Calculated properties

* 2×1-reconstructed clean Ge(001), reaction Si3H8(g) → Si3H7* + H* (dissociative adsorption) at the two atoms of one dimer (bare Ge and bare Ge), 2.56 nm² cell: transition-state theory on r2SCAN+rVV10 (remark: this method missed its lab check on barriers) log10 of the rate in s⁻¹ per unoccupied site for gas-phase reactant at 1 Torr crossing the barrier at 300 °C 2.1, log10 of the rate in s⁻¹ per unoccupied site for gas-phase reactant at 1 Torr crossing the barrier at 400 °C 1.8, log10 of the rate in s⁻¹ per unoccupied site for gas-phase reactant at 1 Torr crossing the barrier at 500 °C 1.5, log10 of the rate coefficient in s⁻¹ for crossing the barrier out of the adsorbed state at 300 °C 8.2, log10 of the rate coefficient in s⁻¹ for crossing the barrier out of the adsorbed state at 400 °C 8.8, log10 of the rate coefficient in s⁻¹ for crossing the barrier out of the adsorbed state at 500 °C 9.3
* otherwise H-covered 4H-SiC(0001), reaction H(g) + NH2* → NH* + H2(g) (abstraction by a radical) at a surface Si atom, a neighbouring Si bears H, 0.98 nm² cell: transition-state theory on ωB97M-V//r2SCAN+rVV10 with a CCSD(T) cluster correction (remark: r2SCAN+rVV10 missed its lab check on barriers) log10 of the rate in s⁻¹ per unoccupied site for gas-phase reactant at 1 Torr crossing the barrier at 1100 °C 2.1, log10 of the rate in s⁻¹ per unoccupied site for gas-phase reactant at 1 Torr crossing the barrier at 1350 °C 2.6, log10 of the rate in s⁻¹ per unoccupied site for gas-phase reactant at 1 Torr crossing the barrier at 1600 °C 2.9
* non-crystalline Si3N4 with surface concentrations [NH2] = 4.3 nm⁻² and [NH] = 4.3 nm⁻², etch step (*N)3SiF + HCl(g) → (*N)2SiClF + *NH (HCl breaking the Si-N back bond), at the Si that starts bonded to F at 1.61, N at 1.74, N at 1.74 and N at 1.75 Å, whose 1.74 Å bond breaks, 1.16 nm² cell: transition-state theory on HSE06-D3(BJ)//r2SCAN+rVV10 (remark: r2SCAN+rVV10 missed its lab check on barriers; a higher saddle may lie on the way; its edge-sharing tetrahedra may be unusually reactive; one patch of a glass that a learned potential made; one site of one small amorphous model; the saddle covers only a later part of the step; the surface is metastable, as it has a lower form) log10 of the forward rate per vacant site (s⁻¹) from the gas at a reactant partial pressure of 1 Torr and 250 °C -11.0, log10 of the forward rate per vacant site (s⁻¹) from the gas at a reactant partial pressure of 1 Torr and 600 °C -5.7
* hydroxylated α-cristobalite SiO2(101) with 4.9 single silanols per nm², reaction O-Cu(acac)* + H2 → O-CuH* + Hacac (co-reactant's ligand exchange; following O-H* + Cu(acac)2 → O-Cu(acac)* + Hacac; the grafted Cu is bonded to one O of the surface), 1.63 nm² cell: transition-state theory on HSE06-D3(BJ)//r2SCAN+rVV10 (remark: r2SCAN+rVV10 missed its lab check on barriers; the products lie above the transition state) log10 of the rate in s⁻¹ per unoccupied site for gas-phase reactant at 1 Torr crossing the barrier at 100 °C -11.8, log10 of the rate in s⁻¹ per unoccupied site for gas-phase reactant at 1 Torr crossing the barrier at 200 °C -8.6, log10 of the rate in s⁻¹ per unoccupied site for gas-phase reactant at 1 Torr crossing the barrier at 300 °C -6.6, log10 of the rate in s⁻¹ per unoccupied site for gas-phase reactant at 1 Torr crossing the barrier at 400 °C -5.1
* single-layer h-BN, reaction NH3 → NH2* + H* (dissociative adsorption), 1.35 nm² cell: transition-state theory on RPBE//r2SCAN+rVV10 (remark: r2SCAN+rVV10 missed its lab check on barriers) log10 of the gas-surface reaction rate per available site (s⁻¹) at a reactant partial pressure of 1 Torr and 100 °C -24.7, log10 of the gas-surface reaction rate per available site (s⁻¹) at a reactant partial pressure of 1 Torr and 200 °C -19.1, log10 of the gas-surface reaction rate per available site (s⁻¹) at a reactant partial pressure of 1 Torr and 300 °C -15.5, log10 of the gas-surface reaction rate per available site (s⁻¹) at a reactant partial pressure of 1 Torr and 400 °C -12.9
* Si0.5Ge0.5(100), OH-terminated Si and H-terminated Ge in each dimer, on alternate sides of the row, etch step (*GeH)(*Si)2Si(OH) + H2O(g) → (*GeH)(*Si)Si(OH)2 + *SiH (H2O breaking the Si-Si back bond), at a site where one Si atom starts bonded to O at 1.66, Si at 2.35, Si at 2.37, Ge at 2.47 Å, 1.22 nm² cell: transition-state theory on r2SCAN+rVV10 (remark: this method missed its lab check on barriers; one random arrangement of the alloy) base-10 logarithm of the forward rate per unoccupied site in s⁻¹, from the gas at 1 Torr, 25 °C -15.2, base-10 logarithm of the forward rate per unoccupied site in s⁻¹, from the gas at 1 Torr, 250 °C -8.0, base-10 logarithm of the forward rate per unoccupied site in s⁻¹, from the gas at 1 Torr, 600 °C -4.0, log10 of the unimolecular rate constant in s⁻¹ at 25 °C, adsorbed state to transition state -15.1, log10 of the unimolecular rate constant in s⁻¹ at 250 °C, adsorbed state to transition state -3.6, log10 of the unimolecular rate constant in s⁻¹ at 600 °C, adsorbed state to transition state 2.5
* amorphous HfF4 (a-HfF4), ligand transfer F* + HI → I* + HF, which hands I to a top Hf atom (originally bonded to 6 F), 1.39 nm² cell: transition-state theory on HSE06-D3(BJ)//r2SCAN+rVV10 (remark: r2SCAN+rVV10 missed its lab check on barriers; one site of one small amorphous model; the products lie above the transition state) base-10 logarithm of the forward rate per unoccupied site in s⁻¹, from the gas at 1 Torr, 150 °C 0.4, base-10 logarithm of the forward rate per unoccupied site in s⁻¹, from the gas at 1 Torr, 250 °C 0.7, base-10 logarithm of the forward rate per unoccupied site in s⁻¹, from the gas at 1 Torr, 350 °C 0.9, log10 of the unimolecular rate constant in s⁻¹ at 150 °C, adsorbed state to transition state 5.9, log10 of the unimolecular rate constant in s⁻¹ at 250 °C, adsorbed state to transition state 7.2, log10 of the unimolecular rate constant in s⁻¹ at 350 °C, adsorbed state to transition state 8.0
* (100) silicon with a 2×1 dimer reconstruction and every dimer atom singly Br-terminated, etch step (*Si)2(*SiBr)SiBr + Cl2(g) → (*Si)2SiBrCl + *SiBrCl (Cl2 breaking the Si-Si dimer bond), 1.18 nm² cell: transition-state theory on rev-vdW-DF2//r2SCAN+rVV10 (remark: r2SCAN+rVV10 missed its lab check on barriers; a lower path may exist) log10 of the forward rate per vacant site (s⁻¹) from the gas at a reactant partial pressure of 1 Torr and 25 °C -7.9, log10 of the forward rate per vacant site (s⁻¹) from the gas at a reactant partial pressure of 1 Torr and 250 °C -3.5, log10 of the forward rate per vacant site (s⁻¹) from the gas at a reactant partial pressure of 1 Torr and 600 °C -0.9, common logarithm of the rate coefficient in s⁻¹ for crossing the barrier from the adsorbed state at 25 °C -1.5, common logarithm of the rate coefficient in s⁻¹ for crossing the barrier from the adsorbed state at 250 °C 4.2
* unpassivated monoclinic WO3(001) surface, reaction N2H4 → NHNH2* + H* (dissociative adsorption), 1.08 nm² cell: transition-state theory on HSE06-D3(BJ)//r2SCAN+rVV10 (remark: r2SCAN+rVV10 missed its lab check on barriers; charge probably enters the slab's conduction band, so it's sensitive to the k-mesh and method; its electronic state is in doubt) log10 of the rate in s⁻¹ per unoccupied site for gas-phase reactant at 1 Torr crossing the barrier at 400 °C 3.9, log10 of the rate coefficient in s⁻¹ for crossing the barrier out of the adsorbed state at 100 °C -0.4, log10 of the rate coefficient in s⁻¹ for crossing the barrier out of the adsorbed state at 200 °C 2.4, log10 of the rate coefficient in s⁻¹ for crossing the barrier out of the adsorbed state at 300 °C 4.2, log10 of the rate coefficient in s⁻¹ for crossing the barrier out of the adsorbed state at 400 °C 5.5